DFT results

Within HSE06+D3(BJ), HfTiSe2Te2 in No. 156 is found to have an elastic constant C33 of 64.54 GPa, an elastic constant C44 of 24.19 GPa and a Poisson's ratio (Hill average) of 0.191.

Within hybrid DFT (HSE06), LuCoPO in P4/nmm (-1.5% biaxial strain in the (001) plane) is found to have a density of states within about 0.2 eV of the Fermi level of 0.143 states/eV per atom, a spin polarisation near the Fermi level of 34.21 %, a largest spin moment on one atom of 0.714 μB, an energy relative to the unstrained cell of 4.873 meV/atom and a mean in-plane stress, positive in tension of -3.627 GPa.

Within r²SCAN+SOC, NbCd2Ag in No. 123 is found to have a calculated band gap of 0.00 eV.

BaAu3Ga2 in No. 191 was studied in BEEF-vdW (remark: without LO-TO splitting), where its highest zone-center phonon frequency equals 153 cm⁻¹.

Within MACE-MPA-0 (machine-learned potential), Zr2HfTi3O2 in No. 44 is found to have a transverse speed of sound in a polycrystal of 2.862 km/s and an elastic Debye temperature of 381.6 K.

Experimentally, unstrained Nb2O5 (phase not stated) has a band gap of 3.4 eV (approximate). R-Nb2O5 (under uniaxial strain of +2% in the [010] direction, other dimensions fixed) was studied in GW (G0W0 from r²SCAN), where its calculated band gap equals 3.69 eV.

Within DFT-PBEsol, InAl4PSb4 in I-4 (remark: without LO-TO splitting) is found to have a highest zone-center phonon frequency of 386 cm⁻¹.

Rh3Al2In in No. 123 was studied in MS-PBEl, where its density of states within about 0.2 eV of the Fermi level equals 0.291 states/eV per atom.

Within hybrid DFT (HSE06), Mn4HgSeTe4 in No. 82 (using the Cd4HgSeTe4 cell parameters) is found to have a net magnetic moment of 2.00 μB per atom.

Al3P2N in No. 115 was studied in PET-MAD-S 1.6 (machine-learned potential), where its bulk modulus equals 114 GPa.

Within r²SCAN+D3(BJ), CaMgGe2Al in No. 119 is found to have a density of states within about 0.2 eV of the Fermi level of 0.309 states/eV per atom.

Within AM05, Ti2RuMoC4 in No. 10 is found to have a density of states within about 0.2 eV of the Fermi level of 0.369 states/eV per atom.